| Compound | Space group | Case | Method | Remark | Result |
|---|---|---|---|---|---|
| hydroxyl-terminated hexagonal La2O3(0001) with a surface OH density of 10.0 nm⁻² | - | surface O atom (bonded to 3 La, and to C of the adsorbate; 0.3 Å below the adsorbate-free surface's top heavy atom) beside intact adsorbed acetylacetone (enol), adsorbed at an areal density of 0.83/nm² | r²SCAN ΔSCF on r²SCAN+rVV10 geometries | its lab check passed, but had no case like this; one of several forms of this termination; the surface is metastable, as it has a lower form; at best metastable, as a reacted form is lower; a bond of the surface opens; a little less sure, as it converged slowly | EB(O 1s) (adsorbate-free surface E_vac = 0, calibrated to one experimental line) 533.94 eV |
| reaction Ni(iPr-amd)2* → Ni(iPr-amd)* + iPr-amd* on Ni/Si-terminated NiSi(111) | - | iPr-amd: N,N'-diisopropylacetamidinate | harmonic transition-state theory on optB88-vdW//rev-vdW-DF2 | the same calculation in rev-vdW-DF2 missed its lab check on barriers; the surface itself rearranges; no saddle was found on the path | log10 of the rate constant of the forward reaction in s⁻¹ at 200 °C 5.3; log10 of the rate constant of the forward reaction in s⁻¹ at 300 °C 6.8; log10 of the rate constant of the forward reaction in s⁻¹ at 400 °C 7.8; log10 of the reverse reaction rate per site in s⁻¹ at unit coverages and 300 °C -15.4 |
| the reaction Ru(tmm)(CO)3* → Ru(CH2C(CH)CH2)(CO)3* + H* on Ru(10-15) precovered with 2.4 tmm per nm² | - | 1.69 nm² cell, tmm: trimethylenemethane | rev-vdW-DF2 | this method missed its lab check on clean surfaces' barriers; the barrier may be far too high, as the path may not begin at the reactant's lowest pose | saddle-point energy with respect to the gaseous reactant -2.48 eV; transition-state destabilisation relative to the clean surface, both energies referenced to the gas (positive = less stable) 1.58 eV |
| quartz (silica) | P3_221, #154 | fluorine substituting for oxygen next to hafnium substituting for silicon, charge 0, spin 1/2, about C1 symmetry, nucleus: Hf with 3 O at 1.91 to 1.92 Å and 1 F at 1.99 Å, part of the defect, 2.94 Å from the atom with the most spin | r²SCAN on HSE06 geometries | this charge is never the stable one; the isotropic part lacks core polarization | isotropic hyperfine coupling constant of ¹⁷⁷Hf 157 MHz; ¹⁷⁷Hf anisotropic hyperfine parameter b (A∥ = a + 2b) 16.7 MHz |
| SiO2/Si0.5Ge0.5(001) system with the in-plane lattice parameter fixed to that of Si | - | Si atom (bonded to 1 H at 1.47 Å, 2 O at 1.62 to 1.76 Å and 1 Si at 2.31 Å; bonded to the added H; 0.2 Å into the Si0.5Ge0.5 from the interface) at interstitial H (charge +1; 0.4 Å into the amorphous SiO2 from the interface) in a stack | HSE06 ΔSCF | atoms' shifts narrowly missed their lab check; one small model of the interface; the alloy is an ordered stand-in; includes a wider rearrangement of the stack; the frozen core made Si's shifts 12% too large in test molecules | Si 2p CLS vs. the same atom with the defect absent 0.61 eV |
| Hf-substituted Zn2SnO4 (P4122) (6.25% Sn-site substitution, [Hf] = 7.7×10²⁰ cm⁻³) | - | periodic charge-neutral doping, pristine r2SCAN lattice constants, SOC not included | r2SCAN meta-GGA | not checked against measurements | free-carrier-to-dopant ratio n_free/N_dop (carriers in host bands) 0.00 |
| an extra Tl atom in amorphous Al2O3 | - | mean over cells' lowest sites | DD-PBE0 on r²SCAN geometries | not checked against measurements; a learned potential made the glass; charge or spin leaves the guest in some cells; an electronic state is unsure | transition level ε(0/+) measured from the VBM 6.07 eV |
| a 2-atom Nb cluster on Mo(110) | - | lowest form found, unreacted with the surface | DFT (PBEsol) | the same calculation in r2SCAN+rVV10 missed its lab check | island binding energy per atom with respect to well-separated adatoms (> 0 if bound) 0.31 eV; E_(N−1) + E1 − EN (adsorbed clusters and isolated adatom) 0.62 eV; energy per atom relative to the bulk metal 0.55 eV |
| a-In–Ga–Zn–O with cation ratio In:Ga:Zn = 3:1:2 | - | O atom (of those within 4 Å) whose 1s level changes most at an O vacancy (charge 0) | LAK ΔSCF on r²SCAN geometries | not checked against measurements; a learned potential made the glass; some sites may ionize in a larger cell; some sites include a lasting rearrangement of the glass | avg. ΔBE(O 1s) (24 sites, vs. mean O BE of the defect-free film) 0.00 eV; shift in O 1s core-electron binding energy (ΔCEBE) from the O average of the film without defects, minimum of 24 sites -0.56 eV; highest of 24 site-resolved oxygen 1s binding-energy shifts, with the oxygen mean in the defect-free film taken as zero 0.72 eV; O 1s binding energy shift scatter (1σ, 24 sites) 0.37 eV; ΔEB(O 1s) averaged over the 5 sites with a first coordination shell of 3 In and 1 Zn, measured from the mean O value in the film without defects -0.31 eV; mean shift in O 1s core-electron binding energy (ΔCEBE) across the 5 sites whose first coordination shell is 1 In, 1 Ga and 2 Zn, measured from the O average in the defect-free film 0.20 eV |
| gas-phase formation of RhClF2 and HCl from RhCl2F and HF by protonolysis | - | - | CCSD(T)//ωB97X-D3(BJ) | the same calculation in ωB97M-V missed its lab check on transition metals' reaction enthalpies; a large T1 diagnostic | heat of reaction ΔH at 298 K 51.2 kJ/mol |
| Sn in place of one Ti atom 1.1 Å below the Si/Ti-terminated Ti5Si3(0001) surface | - | - | RPBE on rescaled rev-vdW-DF2 geometries | the same calculation in rev-vdW-DF2 missed its lab check on pure metals; metastable, as a structure with a displaced host atom lies over 1 eV lower | E_sub (Sn replacing Ti, solid α-Sn and solid Ti references) 2.23 eV; segregation energy relative to the equivalent site 3.8 Å below the surface (negative if this site is favored) -0.57 eV |
| Si2Cl6 on Si-terminated TaSi2(10-12) with 7.9 Cl atoms per nm² preadsorbed | - | lateral cell area: 1.53 nm² | optB88-vdW//rev-vdW-DF2 | the same calculation in rev-vdW-DF2 missed its lab check on clean surfaces; the surface itself rearranges; the layer rearranges into a lower form than its reference; an adsorbed state may be short-lived; may include a further rebuilding of the surface | binding energy to the surface (negative if bound) -0.58 eV; adsorption energy difference from the bare surface (positive if weaker) 0.09 eV |
| thermal ALD of Ni2Al3 on Al-terminated Ni2Al3(10-11) from Ni(dmap)2, then Al(CH3)3 | - | doses: 10 Pa for 2 s then 100 Pa for 10 s, with 5 s purges, dmap: 1-dimethylamino-2-propoxide | a mean-field microkinetic model on rev-vdW-DF2 (worse than guessing on published processes) | this model missed its lab check; growth from the precursor alone may be false; the precursor already loosens a ligand as it lands; the model has no sink for the precursor's carbon, so any that stays limits growth; saturation is unsure, as dense layers rebuild the surface; the cycles deposit an excess of the co-reactant's metal, with solid C favoured; the co-reactant alone keeps depositing its own metal | net Al gain per ALD cycle at a substrate temperature of 400 °C 3.6 atoms/nm²; net Ni gain per ALD cycle at a substrate temperature of 400 °C 0.00 atoms/nm² |
| uncovered In0.5Ga0.5As(110) substrate | - | recoil ejection of Ga from the surface, Ga atom 0.84 Å below the topmost atom, with 3 Ga-As bonds to the surface, 6.373 eV recoil along the outward surface normal, 1.46 nm² cell, 0 K, single trajectory | r²SCAN molecular dynamics | - | PE gain (t = 113.87 fs) 4.21 eV; PE gain (t = 139.46 fs) 4.77 eV; PE gain (t = 169.72 fs) 5.21 eV; PE gain (t = 198.54 fs) 5.40 eV |
| monoclinic ZrO2 | P21/c | Hf on Zr's site next to N on O's site, charge +2, spin 1/2, on the O site with 3 Zr at a mean 2.09 Å, about C1 symmetry, nucleus: O with 1 N at 1.38 Å and 3 Zr at 2.29 to 2.31 Å, 1.38 Å from the atom with the most spin | HSE06 hybrid DFT | - | l = 1 component of the spin population in the atom's PAW sphere 0.092 electrons |
| a-Ga-Zn-O (cation ratio Ga:Zn = 1:5) | - | O atom (bonded to 4 Zn; 3.32 Å from the defect) at an O vacancy holding one H (charge -1; as H on metal; the missing O was bonded to 5 Zn; nearest metals Zn at 2.0 Å, Zn at 2.0 Å, Zn at 2.2 Å, Zn at 2.4 Å and Zn at 2.5 Å) | r2SCAN meta-GGA | not checked against measurements; a learned potential made the glass; it may ionize in a larger cell; metals trap two of the electrons, and in HSE06 such forms are almost never as stable as charge +1; without the cell's charged background, about 0.2 eV higher per unit of positive charge; with the core hole its sign may differ | ΔEB(O 1s, initial state) with respect to the pristine-film O average -0.10 eV; initial-state oxygen 1s core-electron binding energy minus that of the same atom without the defect -0.19 eV |